ligand-exchange reaction (COD)Pt(CH3)2 + SiH2I2 → (COD)Pt(CH3)I + SiH2ICH3 in the gas phase, cod: 1,5-cyclooctadiene
functional: ωB97X-D3(BJ)
Pt-C distance (reacting bond in the first reactant): 2.06 Å
Pt-C Mayer bond order (reacting bond in the first reactant): 0.93
Hirshfeld charge on the Pt in the first reactant: 0.36 e
Si-I distance (reacting bond in the second reactant): 2.41 Å
Si-I Mayer bond order (reacting bond in the second reactant): 1.18
Hirshfeld charge on the Si in the second reactant: 0.24 e

transition state of the gas-phase ligand exchange PtH(MeCp)(CH3)2 + AlH3 → PtH2(MeCp)(CH3) + AlH2(CH3), spin multiplicity 1, reaction step 2/2
functional: ωB97X-D3(BJ)
Pt-C distance (bond that the reaction breaks): 2.65 Å
Pt-C Mayer bond order (bond that the reaction breaks): 0.18
Al-H distance (bond that the reaction breaks): 1.87 Å
Al-H Mayer bond order (bond that the reaction breaks): 0.30
Pt-H distance (bond that the reaction forms): 1.62 Å
Pt-H Mayer bond order (bond that the reaction forms): 0.56

product complex of the gas-phase protolysis Pt(MeCp)(CH3)3 + CH3C(O)OH → Pt(CH3C(O)O)(CH3)3 + MeCpH, singlet; MeCpH: 1-methylcyclopentadiene
functional: ωB97X-D3(BJ)
Pt-C distance (bond that the reaction breaks): 2.48 Å
Pt-C Mayer bond order (bond that the reaction breaks): 0.47
H-O distance (bond that the reaction breaks): 2.67 Å
H-O Mayer bond order (bond that the reaction breaks): 0.00
Pt-O distance (bond that the reaction forms): 2.22 Å
Pt-O Mayer bond order (bond that the reaction forms): 0.64

gaseous Pt(CO)2(PMe3)⁻, doublet, anion of: dicarbonyl(trimethylphosphine)platinum
functional: ωB97X-D3(BJ)
Pt-C distance (center to ligand): 1.896 Å
Pt-P distance: 2.251 Å
C-Pt-C angle: 136 degrees
smallest C-Pt-P angle: 111 degrees
largest C-Pt-P angle: 113 degrees